Task: estimate the r2SCAN+rVV10 result for SrGeF4 (P4/nmm, no. 129).
Answer: V/N 14.1 Å^3/atom

Task: estimate the r²SCAN result for KCN5O3 (P2/c, no. 13).
Answer: V/N 13.2 Å^3/atom